Computed values

crystal	space group	functional	calculated onset above band gap [eV]	onset of direct absorption at 10 per μm [eV]	direct absorption at 589 nm [per μm]	efficiency of an ideal solar cell 0.5 μm thick by direct absorption [%]
MoSrSbO6	P-31c	r2SCAN+U shifted to the HSE06 gap	0.22	3.38	0.67	16.7
Ba6RhN2Br3	C2/m	r2SCAN+rVV10 shifted to the HSE06 gap	0.10	2.04	9.6	22.6